Compound & Symmetry & Case & Method & Remark & Result \\
\hline
Nb$_3$B$_2$ & P4/mbm & bromine substitutional on boron, 1-in-12 replacement & HSE06 & - & energy of substitution 4.43 eV \\
BaIrRh$_2$In$_4$(10$\bar{1}$0) surface & R$\bar{3}$m & 6.5 Å thick film & r²SCAN & - & calculated bandgap energy 0.00 eV \\
TaSn3Te4S2Se2 & Pm & - & mTASK & - & reflectivity R(λ = 589 nm) 27.41 %; RI at 589 nm 2.775; extinction coefficient at 589 nm 1.020; RI at 193 nm 1.950; extinction coefficient at 193 nm 2.136 \\
orthorhombic copper germanate & - & two-dimensional structure, layer number N = 1 & rVV10+SOC & not the ground state; doubtful: the run may have ended in a false, metastable or unconverged electronic or spin state & largest local magnetic moment (spin contribution) 0.003 μB \\
Ti$_4$RhPd(101) surface & P4/mmm & 11.6 Å thick film & r2SCAN+D3(BJ)-ATM & - & density of states within about 0.2 eV of the Fermi energy 0.777 states/eV per atom \\
La2AgCu & Pmn21 & (100) surface, 4.7 Å film & HISS+SOC & doubtful: it includes the strain energy of another functional's geometry & surface energy per unit area 0.91 J m⁻² \\
Cs$_2$SrMnBr$_6$(10$\bar{1}$0) surface & P$\bar{3}$m1 & 13.3 Å thick film & r²SCAN & - & electron affinity (EA) 2.22 eV \\
TiCr$_2$ & Fd$\bar{3}$m & molybdenum substitutional on chromium, 1-in-16 replacement & r²SCAN & - & density of states within about 0.4 eV of the Fermi energy 0.616 states/eV per atom \\
VB3 & R-3m & neutral V vacancy, 32-atom cell & mBEEF & - & density of states within about 0.4 eV of the Fermi energy 0.273 states/eV per atom \\
Y$_3$RhAl$_3$Sn$_2$(10$\bar{1}$0) surface & P$\bar{6}$2m & 12.4 Å thick film & PBEsol & - & surface energy per unit area 1.17 J m⁻² \\
Ba2MgPd4In3 & P-4m2 & neutral Pd vacancy (site 1 of 3), 30-atom cell & r²SCAN & - & density of states within about 0.4 eV of the Fermi energy 0.526 states/eV per atom \\
TiMo & Pmmn & - & r²SCAN & - & density of states within about 0.2 eV of the Fermi energy 0.893 states/eV per atom \\
Zr$_2$Ti$_2$C$_3$N(11$\bar{2}$0) surface & R$\bar{3}$m & 7.9 Å thick film & PBEsol & - & electron work function 3.57 eV \\
Ti$_2$MnFe & Fm$\bar{3}$m & - & PET-OMat-S (machine-learned potential) & - & volume per atom 13.1 Å³ per atom \\
WMo$_7$N$_4$ & Pmm2 & neutral molybdenum vacancy defect (site 6 of 7), 24-atom supercell & r²SCAN & - & density of states within about 0.4 eV of the Fermi energy 0.518 states/eV per atom \\
Ag$_4$Zn$_2$Ga$_5$(001) surface & C2/m & 18.9 Å thick film & BEEF-vdW & - & electron work function 4.56 eV \\
Ti$_2$NiB$_2$ & P4/mbm & - & optB88-vdW & - & density of states within about 0.4 eV of the Fermi energy 0.624 states/eV per atom \\
cerium monoxide (CeO) & Fm$\bar{3}$m & (001) surface, 9.8 Å thick film & PBEsol & - & electron work function 2.26 eV \\
NbMnCoGa & F$\bar{4}$3m & neutral manganese vacancy defect, 32-atom supercell & PBEsol & doubtful: the average over energy may be far from the value at the Fermi level itself, and can even change the other way & density of states within about 0.4 eV of the Fermi energy 0.691 states/eV per atom \\
Zr4GaSi & P4/mcc & (101) surface, 8.3 Å film & PBEsol & - & electron work function 3.56 eV \\
Ru3FeGa2 & P4/mmm & Co substituting for Fe, 1 in 4 & PBEsol & doubtful & a-axis lattice constant 2.949 Å; c lattice constant 8.948 Å; mean dopant-site bond length (CN = 8) 2.527 Å; lattice volume change on a per-atom basis -0.357 % \\
SnAu(110) surface & Pm$\bar{3}$m & 12.3 Å thick film & PBEsol & - & electron work function 4.36 eV \\
Ti2V11 & R-3m & neutral Ti vacancy, 52-atom cell & HSE06 & - & density of states within about 0.4 eV of the Fermi energy 0.849 states/eV per atom \\
Zr$_5$Ru(110) surface & P4/mmm & 4.6 Å thick film & HSE06 & - & density of states within about 0.2 eV of the Fermi energy 0.887 states/eV per atom \\